We ran PBEsol on Ta3Nb3C2N4 in Cm, #8 (biaxially strained by +1% in the (001) plane) and found that its d_max from C to its first coordination shell is 2.239 Å and its perpendicular strain ε⊥ along the (001) normal is -0.734 %.

We ran GFN1-xTB (tight binding) on zinc-blende AlP in F-43m, #216 (-1.5% axial strain in the [001] direction) and found that its E_strain is 0.998 meV per atom and its applied uniaxial stress (σ > 0 for tension) is -0.975 GPa.

When ZrS2 in I4_1/amd, #141 is calculated with PBE, the ρ is 3.542 g/cc, the ⟨dNN⟩ is 2.549 Å, the unit-cell edge length a is 5.089 Å, the c-axis lattice parameter is 11.25 Å and the avg. NN distance at the S site (3 neighbors) is 2.555 Å. When ZrS2 (C6 (CdI2 type), P-3m1) is measured, the density is 3.87 g/cm³ (298 K).

When RuGa3 in P4_2/mnm, #136 is calculated with PBEsol, the computed min. direct gap is 0.731 eV.

When Ge2Si3 in R-3m, #166 is calculated with PBE, the cell volume per atom is 21.7 Å³ per atom.

When MnSe in R-3m, #166 (biaxially strained by +2% in the (11-20) plane) is calculated with PBEsol (remark: doubtful: the gap is so narrow that the bands may be inverted), the directional harmonic mean hole mass ⟨1/mh*⟩⁻¹ is 0.189 m_e.

We ran PBEsol on glaserite K3NaS2O8 (remark: doubtful) and found that its directional harmonic mean hole mass ⟨1/mh*⟩⁻¹ is 4.415 m_e.

When L11 NiCu in R-3m is calculated with WC, the avg. Fermi velocity vF is 3.286 10⁵ m/s.